{"formula": "amorphous In-Ga-Zn oxide (In:Ga:Zn = 4:2:3)", "case": "O atom (bonded to 2 In, 1 Ga and 1 Zn; 3.73 Å from the defect) at interstitial H (charge -1; as H on metal; nearest metals In at 1.8 Å, In at 2.0 Å, Ga at 2.1 Å, In at 2.6 Å and In at 3.5 Å)", "xc": "LAK on r2SCAN geometries", "remark": "such values missed their lab check; a learned potential made the glass; usually not the lowest form at this charge", "electric quadrupole coupling constant C_Q of the O-17 nucleus [MHz]": 2.48}
{"formula": "La-doped t-ZrO2 (P42/nmc, 12.5% cation substitution, 3.12% of O sites vacant for charge compensation, dopants filling successive cation planes normal to the polar-phase c axis)", "case": "Zr28La4O62 supercell, zero stress", "xc": "r²SCAN", "remark": "the same calculation in r2SCAN+rVV10 missed its lab check; the tetragonal cell is distorted, and is tetragonal only on average", "mean static dielectric constant at fixed strain": 39.6, "minimum principal value of the static relative permittivity tensor at fixed strain": 33.0, "second-largest principal static permittivity at constant strain": 42.4, "ε_max^S (static, largest principal value)": 43.3}
{"formula": "elemental silver (Ag)", "sg": "Fm-3m, cubic", "case": "unsupported 3.08-nm-thick nanosheet with (100) faces, made, number of atomic layers N = 15", "xc": "RPBE on rescaled r2SCAN geometries", "Fermi-level DOS per atom [states/(eV atom)]": 0.282}
{"formula": "reaction Al(Me-amd)(CH3)2* → Al(CH3)2* + Me-amd* on Cu(111)", "case": "Me-amd: N,N'-dimethylacetamidinate", "xc": "optB88-vdW//rev-vdW-DF2", "remark": "the same calculation in rev-vdW-DF2 missed its lab check; the top lies below the separated reactants or products", "activation barrier relative to the adsorbed reactant [eV]": 0.52, "transition-state energy relative to the gas-phase reactant [eV]": -0.54}
{"formula": "monoclinic HfO2", "sg": "P21/c", "case": "interstitial Mn, with the pure elements as reservoirs", "xc": "HSE06", "remark": "a lower state may be missing; a hybrid suits this metal reservoir poorly; not checked against measurements", "formation energy ΔEf with the Fermi level at the center of the bandgap [eV]": 0.99, "most stable charge state with the Fermi level at midgap [e]": 2, "charge-state +4 formation energy (EF at the VB maximum) [eV]": -6.95, "charge-state +3 formation energy (EF at the VB maximum) [eV]": -6.83, "charge-state +2 formation energy (EF at the VB maximum) [eV]": -4.70, "charge-state +1 formation energy (EF at the VB maximum) [eV]": -0.66}
{"formula": "monoclinic HfO2 (P21/c) with uncompensated O vacancies on 3.12% of O sites", "case": "sharing the in-plane lattice of the polar phase's (001) film at +2% biaxial strain, in the orientation where its own energy is lowest, Hf32O62 computational cell", "xc": "r2SCAN+rVV10", "average Bader charge of Hf [e]": 2.64, "average Bader charge of O [e]": -1.36}
{"formula": "gas-phase reaction MoOCl4 + Si(OH)(OSiH3)3 → MoO(OSi(OSiH3)3)Cl3 + HCl", "case": "second reactant: a molecular model of a lone silanol; surface modeled: silica", "xc": "r2SCAN-D4//ωB97X-D3(BJ)", "remark": "not checked against measurements", "enthalpy of activation at 298 K (singlet pathway, from separated reactants) [kJ mol⁻¹]": -2.0}
{"formula": "gaseous ZnEt(NiPr2)", "case": "name: (diisopropylamido)(ethyl)zinc", "xc": "ωB97M-V without VV10//ωB97X-D3(BJ)", "remark": "not checked against measurements", "mean static electronic polarizability ⟨α⟩ [Å3]": 20.1}
{"formula": "NiCp(NO) adsorbed on Al/Ni-terminated NiAl(110)", "xc": "rev-vdW-DF2", "remark": "this method missed its lab check on binding energies", "harmonic-oscillator adsorption free energy at 10 Pa, 200 °C [eV]": -0.77, "harmonic-oscillator adsorption free energy at 10 Pa, 300 °C [eV]": -0.49, "harmonic-oscillator adsorption free energy at 10 Pa, 400 °C [eV]": -0.22}
{"formula": "fluorinated β-Ga2O3(010), θ(F) = 11.6 nm⁻²", "case": "reaction Ga* + 3 F* + 3 SiI4(g) → Ga vacancy + GaI3(g) + 3 SiFI3(g) at a top Ga atom (originally bonded to 3 F and 2 O), A = 1.37 nm² per surface cell", "xc": "rev-vdW-DF2//r2SCAN+rVV10", "remark": "r2SCAN+rVV10 missed its lab check on which materials etch; the surface is metastable, as it has a lower form", "net reaction energy per atom removed [eV]": 0.78}
{"formula": "reaction Sc(acac)2* + H* → Sc(acac)* + Hacac* on Al/Sc-terminated Al3Sc(111)", "case": "Hacac: acetylacetone (enol), acac: acetylacetonate", "xc": "r2SCAN+rVV10//rev-vdW-DF2", "remark": "this method puts whole depositions too far uphill", "reaction energy with each species adsorbed separately [eV]": 1.89}
{"formula": "InGaZnO4 in the amorphous state", "case": "O atom (bonded to 1 In and 2 Ga; 2.91 Å from the defect) at interstitial H (charge -1; as H on metal; nearest metals Ga at 1.7 Å, Zn at 1.7 Å, Ga at 3.0 Å, In at 3.3 Å and Ga at 3.4 Å)", "xc": "LAK on r2SCAN geometries", "remark": "such values missed their lab check; a learned potential made the glass; the structure isn't a minimum in HSE06; usually not the lowest form at this charge", "electric quadrupole coupling constant C_Q of the O-17 nucleus [MHz]": 5.25}